DFT results

According to r2SCAN, ordered AgAlSe₀.₅S₁.₅ (C2, no. 5) has a me* (DOS) of 0.23 m0, an effective density of states at the conduction band edge at 300 K of 2.7e+18 cm^-3, an energy offset of the second conduction band from the first of 0.76 eV, a hole mass of 1.9 m0, a DOS effective mass m*_DOS (holes) of 4.5 m0 and a VB effective density of states at 300 K of 2.4e+20 cm^-3.